Within r²SCAN+rVV10, a neutral selenium monovacancy (V_Se) in HgRb2Se2 in Ibam (Se-rich) is found to have a formation energy E_f of 1.97 eV.
A (001)-oriented surface of Ag5Na2Zn5 in Pmmm was studied in RPBE (remark: relaxed again to a volume 10% larger than its try's), where its N adsorption energy (RPBE) equals 1.09 eV.